formula	space group	system	method	remark	result
an O vacancy near the interface of SiO2 on relaxed Si0.25Ge0.75(001)	-	0.4 Å into the Si0.25Ge0.75 from interface 2, at a site bonded to 2 Si	DFT (r2SCAN)	one site in one model; shallow levels aren't counted	sole stable charge state within the Si0.25Ge0.75 band gap 0.00 e
4H-carborundum	-	pair made of a vanadium dopant on a silicon site and a magnesium dopant on a silicon site, 4H polytype, charge -2, spin 1/2, on the quasi-cubic site of Si and the quasi-cubic site of Si, about C1 symmetry, nucleus: V with 4 C at 1.85 to 2.01 Å, part of the defect and with the most spin	r2SCAN on HSE06 geometries	-	net spin within the atom's Voronoi cell 0.996 electrons
amorphous In-Ga-Zn-O (In:Ga:Zn = 1:3:2)	-	Ga atom (bonded to 4 O; 3.15 Å from the defect) at an O vacancy holding one H (charge +1; as H on metal; the missing O was bonded to 2 Ga and 1 Zn; nearest metals Ga at 1.8 Å, Zn at 2.0 Å, Ga at 2.8 Å, Zn at 3.3 Å and Ga at 3.5 Å)	LAK on r2SCAN geometries	such values missed their lab check; a learned potential made the glass; includes a lasting rearrangement of the glass	C_Q (e²qQ/h) of ⁷¹Ga 13.6 MHz
amorphous In-Ga-Zn-O (In:Ga:Zn = 3:2:1)	-	O atom (bonded to 2 In and 2 Ga; to 2 In and 1 Ga without the defect; 3.15 Å from the defect) at interstitial H (charge -1; as a hydroxyl; nearest metals In at 2.6 Å, In at 2.6 Å, Ga at 2.7 Å, In at 2.7 Å and Ga at 3.0 Å)	HSE06 on r2SCAN geometries	such values missed their lab check; a learned potential made the glass; it may ionize in a larger cell; metals trap two of the electrons, and in HSE06 such forms are almost never as stable as charge +1	C_Q (e²qQ/h) of ¹⁷O -2.32 MHz
orthorhombic dinickel silicide	#62	hafnium dopant on a silicon site (Hf_Si)	DFT (r2SCAN)	-	Hf Bader charge 1.56 e; μ(Hf) 0 μ_B; relaxation volume 10.0 Å³; d_min(Hf-Ni) 2.45 Å; d_min(Hf-Si) 3.01 Å
amorphous Al2O3 on the (-201) surface of β-Ga2O3	-	Ga atom (bonded to 5 O at 1.90 to 2.04 Å; 2.2 Å from the defect's centre; 2.3 Å into the β-Ga2O3 from the interface) at an O vacancy (charge +2; 0.8 Å into the β-Ga2O3 from the interface) in a stack	PBEsol ΔSCF on HSE06 geometries	atoms' shifts narrowly missed their lab check; one small model of the interface; the glass has partly ordered; includes a wider rearrangement of the stack	Ga 2p binding energy shift with respect to the same atom without the defect 0.84 eV; Ga 2p ΔBE, initial-state part (with defect minus without, same atom) 0.90 eV; final-state (screening) contribution to the Ga 2p binding energy shift relative to the same atom in the defect-free structure -0.06 eV
bare wurtzite ZnO(10-10)	-	Zr atom (in C6H18N3Zr; bonded to 3 N, and to 2 O of the surface) of the adsorbed product of the step Zr(NMe2)4 → Zr(NMe2)3* + NMe2*, coverage 0.75 per nm²	r2SCAN ΔSCF on r2SCAN+rVV10 geometries	not checked against measurements; the product may have lower forms; less sure for a transition metal in a compound	ΔE_B(Zr 3d5/2) vs. Zr bonded to 4 N in the free Zr(NMe2)4 molecule 1.34 eV; initial-state part of the Zr 3d5/2 shift (relative to Zr bonded to 4 N in gaseous Zr(NMe2)4) 2.38 eV; final-state (screening) part of the Zr 3d5/2 shift (relative to Zr bonded to 4 N in gaseous Zr(NMe2)4) -1.04 eV
the aqueous cleavage of the Si-O bond of Si(NH2)(OH)2-OSiH3 (a cluster model of silicon oxynitride) by two HF	-	3 further explicit waters, etchant at 1 mol/L, its parts already together, an alternative to the lowest path found, associative path	LC-ωPBE-D3(BJ)/SMD//B3LYP-D4	this method missed its lab check	ΔG‡(25 °C, largest rise from reactants or any earlier minimum) 44.6 kJ/mol
α-aluminum(III) oxide	#167	chromium dopant on an aluminum site (Cr_Al), charge -1, spin 2, about C1 symmetry, nucleus: O with 3 Al at 1.81 to 1.93 Å and 1 Cr at 2.17 Å, 2.17 Å from the atom with the most spin	hybrid DFT (HSE06)	-	¹⁷O A-tensor eigenvalue of smallest magnitude -7.03 MHz; intermediate-magnitude principal value of the ¹⁷O hyperfine tensor -7.37 MHz; largest-magnitude principal value of the ¹⁷O hyperfine tensor -10.3 MHz; core correction A_1c to the ¹⁷O Fermi-contact hyperfine coupling 0.59 MHz
amorphous In-Ga-Zn-O (In:Ga:Zn = 2:1:3)	-	In atom (bonded to 5 O and 1 H; to 6 O without the defect; 1.99 Å from the defect) at an O vacancy holding two H (charge +2; as one H on metal and a hydroxyl; the missing O was bonded to 2 In and 2 Zn; nearest metals In at 2.1 Å, In at 2.2 Å, Zn at 2.6 Å, Zn at 3.1 Å and Zn at 3.2 Å)	HSE06 on r2SCAN geometries	such values missed their lab check, which had only other elements; a learned potential made the glass	C_Q(¹¹⁵In) -174 MHz
amorphous In-Ga-Zn-O (In:Ga:Zn = 2:3:1)	-	O atom (bonded to 1 In, 1 Ga and 1 Zn; 2.38 Å from the defect) at an O vacancy with one H 2.5 Å away (charge -1; as H on metal; the missing O was bonded to 2 In, 1 Ga and 1 Zn; the metals nearest to the vacant site are In at 1.6 Å, Ga at 1.7 Å, Zn at 2.3 Å, In at 2.6 Å and In at 3.5 Å)	HSE06 on r2SCAN geometries	such values missed their lab check; a learned potential made the glass; metals trap two of the electrons, and in HSE06 such forms are almost never as stable as charge +1	C_Q (e²qQ/h) of ¹⁷O 5.23 MHz
amorphous In-Zn oxide (In:Zn = 1:2)	-	O atom (bonded to 1 In and 3 Zn; 3.12 Å from the defect) at an O vacancy holding two H (charge 0; as two H on metals; the missing O was bonded to 2 In and 2 Zn; nearest metals Zn at 1.9 Å, In at 2.4 Å, Zn at 2.6 Å, In at 2.8 Å and Zn at 3.0 Å)	LAK on r2SCAN geometries	such values missed their lab check; a learned potential made the glass	C_Q (e²qQ/h) of ¹⁷O -2.97 MHz
pre-reaction complex of the gas-phase oxidative addition Ru(CH2CHCH2)2 + NH3 → RuH(CH2CHCH2)2(NH2)	-	total electron spin 0	PBE0-D3(BJ)//ωB97X-D3(BJ)	not checked against measurements	enthalpy minus the summed enthalpies of the isolated reactants, all at 298 K -93.0 kJ/mol
amorphous In-Zn oxide (In:Zn = 2:1)	-	In atom (bonded to 6 O at 2.03 to 2.61 Å), defect-free, quenched sample 8	r2SCAN with semicore states	such values missed their lab check, which had only other elements; a learned potential made the glass	C_Q(¹¹⁵In) -296 MHz
[Cr(C2HO4)(H2O)4]²⁺ complex in water	-	octahedral, quartet, ligand bound by 2 carboxyl O, protonated at carboxyl O; ligand, in any protonation state: oxalate	B3LYP-D4/C-PCM with no outer waters	-	d(O–H) of the most positively charged hydrogen 0.983 Å; E_ZPE 370.0 kJ/mol; Cr coordination number 6
half-monolayer O on Mo(110), (2×1) structure with O in threefold-coordinated hollow sites	-	one impact of a neutral 25 eV Ar atom, normal-incidence trajectory aimed 0.1 Å off the centre of the widest gap between topmost atoms, 1.57 Å from Mo 0.1 Å below the top and 1.60 Å from Mo 0.1 Å below the top, slab at 0 K	r2SCAN molecular dynamics	not checked against measurements; one trajectory, not a mean	outgoing kinetic energy of the scattered argon projectile 2.63 eV; Ar energy retention on reflection 10.5 %; polar exit angle θ_f of scattered Ar, measured from the normal 10 deg; scattering angle of reflected Ar relative to the incident direction 170 deg
(111)A-oriented GaAs with a clean 2×2 surface	-	reaction P2(g) → P2* (adsorption of a growth species), cell cross-section 1.66 nm² parallel to the surface	rev-vdW-DF2//r2SCAN+rVV10	not checked against measurements	ΔE_ads (negative when energetically favorable) -0.73 eV
Ru(hfac)2(CO)2 adsorbed on Ru(0001) precovered with 3.8 CO per nm²	-	1.59 nm² cell, hfac: hexafluoroacetylacetonate	r2SCAN+rVV10//rev-vdW-DF2	the same calculation in rev-vdW-DF2 missed its lab check on clean surfaces	energy of adsorption (negative = exothermic) -3.86 eV; ΔE_ads relative to the clean surface (positive = weaker adsorption) 0.60 eV
low-cristobalite SiO2(101) carrying 4.9 single (Q³) SiOH groups per 100 Å²	-	reaction Si-O-H* + SiH3(NiPr2) → Si-O-SiH3* + HNiPr2 (next cycle's ligand exchange; following O-H* + SiCl4 → O-SiCl3* + HCl and then O-SiCl3* + H2O → O-SiCl2(OH)* + HCl and then O-SiCl2(OH)* + H2O → O-SiCl(OH)2* + HCl and then O-SiCl(OH)2* + H2O → O-Si(OH)3* + HCl; the grafted Si is bonded to one O of the surface), calculated in a cell of 1.63 square nanometers	HSE06-D3(BJ)//r2SCAN+rVV10	r2SCAN+rVV10 missed its lab check on barriers; a higher saddle may lie on the way; a lower path may exist; the saddle covers only part of the step	energy barrier relative to the adsorbed reactants 0.42 eV; transition-state energy relative to the separated reactants -0.47 eV; overall barrier E_b (biggest climb from any state to a downstream state, up to and including desorption) 0.42 eV
argutite (germanium(IV) oxide)	-	vacancy-nitrogen pair (v_O–N_O), charge +4, C1 but nearly Cs symmetry, local vibrational mode: the highest of 2, mainly a stretch of O-N	DFT (r2SCAN)	its lab check passed, but had no case like this	harmonic frequency 1247 cm⁻¹; harmonic frequency ω with nitrogen-15 substituted for the defect's nitrogen-14 atom 1226 cm⁻¹; harmonic vibrational frequency with ¹⁸O substituted for ¹⁶O at an O site 1.31 Å from the defect N atom 1214 cm⁻¹
the reactant complex of the gas-phase oxidative addition Mo(CH2CHCH2)Cp(CO) + CH4 → MoH(CH2CHCH2)(CH3)Cp(CO)	-	singlet	PW6B95-D3(BJ)//ωB97X-D3(BJ)	not checked against measurements	enthalpy minus the summed enthalpies of the isolated reactants, all at 298 K -25.2 kJ/mol
tetragonal ruthenia	#136	helium hopping between interstitial positions	DFT (r2SCAN)	not checked against measurements; run without spin, though r2SCAN would give the crystal moments	migration barrier for 3D diffusion without ZPE correction 1.54 eV; ZPE-corrected migration barrier for 3D diffusion 1.56 eV
CHC(C)NH adsorbed on the Co/Si-terminated CoSi2(110) surface	-	-	RPBE//rev-vdW-DF2	the same calculation in rev-vdW-DF2 missed its lab check	ΔE_f (vs. CH4(g), NH3(g), H2(g)) 5.09 eV
bare W(110)	-	C atom (bonded to H and 2 C, and to W of the surface; C-C 1.50 to 1.52 Å, C-surface W 2.24 Å; one of 2 alike) of intact adsorbed RuCp2, coverage 0.88 per nm²	r2SCAN ΔSCF on r2SCAN+rVV10 geometries	its lab check passed, but had no case like this; partly dissociated, with a bond stretched by over 18%	BE(C 1s) relative to the Fermi edge with single-line experimental calibration 283.72 eV
amorphous In-Ga oxide (In:Ga = 1:5)	-	O atom (bonded to 1 In and 2 Ga; 3.26 Å from the defect) at interstitial H (charge -1; as a hydroxyl; nearest metals Ga at 2.6 Å, In at 2.7 Å, Ga at 2.8 Å, Ga at 2.9 Å and Ga at 3.2 Å)	DFT (r2SCAN)	such values missed their lab check; a learned potential made the glass; metals trap two of the electrons, and in HSE06 such forms are almost never as stable as charge +1; includes a lasting rearrangement of the glass	C_Q (e²qQ/h) of ¹⁷O 3.52 MHz; EFG asymmetry parameter η 0.15
GaN(0001) carrying 0.75 F per outermost Ga atom, with 2.9 N/nm² each replaced by 3 F	-	reaction N(surface) + 3/2 F2(g) → 3 F(surface) + 1/2 N2(g), simulation cell with a 1.05 nm² cross-section parallel to the surface	rev-vdW-DF2//r2SCAN+rVV10	not checked against measurements; a rebuilt layer, which a real surface needn't reach; the polar slab has an unscreened field	average reaction energy from zero to this coverage -9.68 eV
amorphous In-Ga-O with In:Ga = 2:1	-	O atom (bonded to 3 In; 3.86 Å from the defect) at an O vacancy holding one H (charge -1; as H on metal; the missing O was bonded to 4 In; nearest metals In at 2.0 Å, In at 2.2 Å, In at 2.4 Å, In at 2.6 Å and Ga at 3.4 Å)	HSE06 on r2SCAN geometries	such values missed their lab check; a learned potential made the glass; it may ionize in a larger cell; metals trap two of the electrons, and in HSE06 such forms are almost never as stable as charge +1; includes a lasting rearrangement of the glass	C_Q (e²qQ/h) of ¹⁷O 4.28 MHz
hydrogen transfer from adsorbed SiHBr2 to the Si-terminated HfSi(210) surface (b < c < a setting) to form adsorbed SiBr2	-	-	optB88-vdW//rev-vdW-DF2	not checked against measurements	reaction energy relative to isolated adsorbed species, without coadsorbate interactions 0.20 eV
bare Cu(111)	-	reaction F* + SiMe3* → SiMe3F (ligand's removal by a reducing agent's fragment; following SiMe3F → SiMe3* + F*; the grafted Si is bonded to three Cu of the surface), 0.88 nm² cell	r2SCAN+rVV10	not checked against measurements	overall reaction energy, products separated -0.30 eV; pre-desorption reaction energy (to adsorbed products) -0.78 eV; desorption energy of the gas-phase product 0.48 eV
monoclinic HfO2	P21/c	Ba on Hf's site next to interstitial F, charge 0, spin 1/2, about C1 symmetry, nucleus: O with 3 Hf at 2.05 to 2.16 Å and 1 O at 2.33 Å, 2.33 Å from the atom with the most spin	hybrid DFT (HSE06)	a lower, rearranged state exists	l = 1 component of the spin population in the atom's PAW sphere 0.161 electrons
single layer SnSiSe2 of SnS type (upper: Si and Se, lower: Sn and Se)	-	relaxed from a polar start	PBEsol with spin-orbit coupling	not checked against measurements; another form is lower than the polar one	theoretical E_g 0.47 eV
perovskite BaZrO3 with 1 Zn for Zr and 2 Ta for Zr in 8 formula units	-	lowest arrangement found, stress-free, space group P4/mmm, pseudocubic axes a ≤ b ≤ c	r2SCAN+rVV10	this method missed its lab check; its symmetry isn't settled	soft-mode frequency along the a axis 114 cm⁻¹; frequency of the b-polarised soft phonon 78 cm⁻¹; frequency of the soft mode polarized along c 78 cm⁻¹; relative contribution of the soft mode to the lattice dielectric constant along a 0.26; fractional soft-mode contribution to ε_ion along b 0.16; relative contribution of the soft mode to the lattice dielectric constant along c 0.16